Simulation summary

4H-carborundum (space group P6₃mc, no. 186), pair made of a Cl-for-C substitution and a Ti-for-Si substitution, 4H polytype, charge +1, spin 1, on the quasi-cubic site of C and the quasi-cubic site of Si, about Cs symmetry, nucleus: Si with 4 C at 1.89 to 1.90 Å and 1 Si at 2.62 Å, 5.75 Å from the atom with the most spin, mean of 2 alike / DD-PBE0 on HSE06 geometries (remark: the ground state is unsure; the isotropic part lacks core polarization) / isotropic ²⁹Si hyperfine coupling a -8.71 MHz / axial ²⁹Si hyperfine coupling b (A∥ = a + 2b) -0.85 MHz
elemental silicon-I, pair made of a substitutional Bi atom and N in an interstitial position, charge +1, spin 1/2, about Cs symmetry, nucleus: Si with 1 N at 1.76 Å and 3 Si at 2.33 to 2.41 Å, 3.08 Å from the atom with the most spin / r²SCAN on HSE06 geometries (remark: sensitive to the k-mesh; the isotropic part lacks core polarization) / isotropic ²⁹Si hyperfine coupling a -58.2 MHz / axial ²⁹Si hyperfine coupling b (A∥ = a + 2b) -3.36 MHz